Simulation summary

[PBEsol] RhPdO2 delafossite, neutral rhodium vacancy (V(Rh)), 28-atom supercell, elemental reference states: formation energy E_f = 1.3 eV
[HSE06] Ga4 Hf1 V2 (I4/mmm), neutral gallium vacancy (Vac(Ga)), 28-atom supercell, elemental reference states (remark: doubtful: it includes the strain energy of another functional's geometry): formation energy E_f = 2.5 eV
[PBEsol] Au3 Ge1 Sr1 (C2/m), neutral strontium interstitial (Sr(i)), 30-atom supercell, elemental reference states: formation energy E_f = 0.2 eV
[PBEsol] ordered Ga0.75Al0.25P0.5As0.5 (Amm2), neutral arsenic interstitial (As(i)), 32-atom supercell, elemental reference states: formation energy E_f = 3.1 eV
[r2SCAN] Cu1 O6 Sr1 Te1 (P312), neutral oxygen interstitial (O(i)), 27-atom supercell, elemental reference states: formation energy E_f = 0.8 eV
[r2SCAN] Fe14 Ga1 Ge1 (Cmmm), neutral iron vacancy (V(Fe)) (site 2 of 6), 32-atom supercell, elemental reference states: formation energy E_f = 2.1 eV
[r2SCAN] Fe6 Ga6 Hf1 (Immm), neutral hafnium antisite on the iron site (Hf(Fe)) (site 2 of 2), 26-atom supercell, elemental reference states: formation energy E_f = 1.0 eV
[r2SCAN+D3(BJ)-ATM] K2 N4 Ti1 W1 (I-4), neutral nitrogen vacancy (V(N)), 40-atom supercell, elemental reference states: formation energy E_f = 3.2 eV
[HSE06] O8 Ti1 V3 (Pm), neutral vanadium vacancy (Vac(V)) (site 1 of 3), 24-atom supercell, elemental reference states (remark: doubtful: it includes the strain energy of another functional's geometry): formation energy E_f = 7.7 eV
[LDA] ordered Sn0.25Ge0.75Se0.125Te0.875 (P1), neutral tin interstitial (Sn(i)), 32-atom supercell, elemental reference states (remark: doubtful: it includes the strain energy of another functional's geometry): formation energy E_f = 1.8 eV
[r2SCAN] Mg2ZnO3 (Ama2), neutral O vacancy (site 1 of 3), 24-atom cell, from the pure elements: formation energy E_f = 5.0 eV
[r2SCAN+SOC] Mg2RhGa (P63/mmc), neutral Rh interstitial, 32-atom cell, from the pure elements (remark: doubtful: it includes the strain energy of another functional's geometry): formation energy E_f = -1.6 eV
[HSE06] Al1 Au2 Pd3 (C2/m), neutral gold vacancy (V(Au)) (site 3 of 3), 36-atom supercell, elemental reference states (remark: doubtful: it includes the strain energy of another functional's geometry): formation energy E_f = 1.2 eV
[rMS-RPBEl] Hf1 Ni4 Pt1 (F-43m), neutral hafnium antisite on the nickel site (Hf(Ni)), 24-atom supercell, elemental reference states (remark: doubtful: it includes the strain energy of another functional's geometry): formation energy E_f = 0.2 eV
[r2SCAN] ordered Sn0.0625Ge0.5625Si0.375 (R3m), neutral silicon vacancy (V(Si)) (site 1 of 6), 48-atom supercell, elemental reference states (remark: doubtful): formation energy E_f = 2.9 eV
[r2SCAN] B6 N5 P1 (Pmm2), neutral boron vacancy (V(B)) (site 4 of 4), 48-atom supercell, elemental reference states: formation energy E_f = -0.3 eV
[SevenNet-0 (machine-learned potential)] Br1 Cs3 H2 (P-3m1), neutral hydrogen vacancy (V(H)), 24-atom supercell, elemental reference states: formation energy E_f = -0.4 eV
[BEEF-vdW] Cu2 Ga1 Ni1 Sc4 (R-3m), neutral gallium vacancy (V(Ga)), 32-atom supercell, elemental reference states (remark: doubtful: it includes the strain energy of another functional's geometry): formation energy E_f = 1.9 eV
[SevenNet-l3i5 (machine-learned potential)] Cu1 Fe1 Pt1 (Imm2), neutral platinum vacancy (V(Pt)), 27-atom supercell, elemental reference states (remark: doubtful: it relaxed to a cell whose proportions differ from the given one's by over 8%): formation energy E_f = 1.6 eV
[HSE06] Ni1 Pt2 Si3 Ti3 (P3m1), neutral platinum vacancy (V(Pt)) (site 2 of 2), 36-atom supercell, elemental reference states: formation energy E_f = 3.6 eV
[r2SCAN] NiCu5 (Amm2), neutral Cu vacancy (site 1 of 5), 36-atom cell, Ni-rich: formation energy E_f = 1.4 eV
[PBEsol] Ag2 Br6 Ru1, neutral silver vacancy (V(Ag)) in a sheet, 36-atom supercell, elemental reference states: formation energy E_f = 0.6 eV
[MACE-MPA-0 (machine-learned potential)] Co1 Mg1 Ru1 V1 (F-43m), neutral magnesium antisite on the cobalt site (Mg(Co)), 32-atom supercell, elemental reference states: formation energy E_f = 0.9 eV
[r2SCAN-L] ordered Zr0.5Ti0.5SeTe, neutral titanium antisite on the tellurium site (Ti(Te)) in a sheet, 36-atom supercell, elemental reference states (remark: doubtful: it includes the strain energy of another functional's geometry): formation energy E_f = 2.4 eV
[MACE-MPA-0 (machine-learned potential)] Al2 Gd1 Si2 (P-3m1), neutral aluminum vacancy (V(Al)), 30-atom supercell, elemental reference states: formation energy E_f = 1.4 eV
[PET-OMat-S (machine-learned potential)] S9 Se1 Ta2 W3 (R3m), neutral tungsten vacancy (V(W)) (site 1 of 3), 45-atom supercell, elemental reference states (remark: doubtful: it includes the strain energy of another functional's geometry): formation energy E_f = 4.8 eV
[r2SCAN] F6 In1 Pt1 (P-1), neutral lithium interstitial (Li(i)), 32-atom supercell, elemental reference states (remark: doubtful: it includes the strain energy of another functional's geometry): formation energy E_f = -3.7 eV
[PBEsol] Se8 Ta1 Zr3, neutral zirconium vacancy (V(Zr)) (site 2 of 2) in a sheet, 36-atom supercell, elemental reference states: formation energy E_f = 6.2 eV
[PET-OMat-S (machine-learned potential)] Mg1 Pt4 Sc1 Si2 (Amm2), neutral platinum vacancy (V(Pt)) (site 2 of 2), 24-atom supercell, elemental reference states: formation energy E_f = 2.0 eV
[HSE06] Al4 Cu2 Ir1 Ni1 (Cmm2), neutral iridium antisite on the nickel site (Ir(Ni)), 32-atom supercell, elemental reference states (remark: doubtful: it includes the strain energy of another functional's geometry): formation energy E_f = -1.7 eV
[r2SCAN+D3(BJ)-ATM] Cd1 Mg3 S6 Zn2 (Cm), neutral cadmium antisite on the zinc site (Cd(Zn)) (site 2 of 2), 36-atom supercell, elemental reference states: formation energy E_f = 0.3 eV
[PET-OMAD-S (machine-learned potential)] ordered Cd0.375Zn0.625Se (Pmm2), neutral zinc vacancy (V(Zn)) (site 1 of 5), 32-atom supercell, elemental reference states: formation energy E_f = 3.2 eV